First-principles data

When Na6CdI8 in Fm-3m is calculated with PBEsol, the G_VRH is 7.97 GPa, the E_Hill is 20.16 GPa, the elastic stiffness coefficient c11 is 29.28 GPa, the elastic stiffness coefficient c12 is 6.72 GPa and the elastic stiffness coefficient c44 is 6.30 GPa.
We ran PBE on Ta2O5 in I4/mmm (remark: doubtful: it includes the strain energy of another functional's geometry) and found that its structural energy difference relative to the Pmm2 form is 57.54 meV per atom.